DFT results

| Compound | Case | Method | Remark | Result |
|---|---|---|---|---|
| SiO2/Si0.5Ge0.5(001) stack with the Si0.5Ge0.5 coherently strained to silicon | O atom (bonded to 2 Si at 1.62 to 1.65 Å with an angle of 150°; 3.2 Å from the defect's centre; 0.7 Å into the amorphous SiO2 from the interface) at a Si dangling bond (backed by three O) (charge 0; spin moment 1 μB; 3.2 Å into the amorphous SiO2 from the interface) in a stack | r2SCAN ΔSCF on HSE06 geometries | atoms' shifts narrowly missed their lab check; one small model of the interface; the alloy is an ordered stand-in; the mean of any spin-split line | core-level O 1s binding-energy shift (relative to the mean line inside the amorphous SiO2 without the defect) -0.64 eV |
| Al2O3(0001) (α phase, bare surface) | band of the rock of CH3 bonded to N (mixed with the antisymmetric deformation of CH3 bonded to N; the highest in wavenumber of 4 such; one mode per cell) at the reacting site after the step SiMe2(NMe2)2 → SiMe2(NMe2)* + NMe2*, cell covering 1.4 square nanometres | rev-vdW-DF2 | such values missed their lab check in r2SCAN+rVV10; other bonds also changed, which the equation doesn't show; the product may have lower forms | harmonic wavenumber 1244 cm-1 |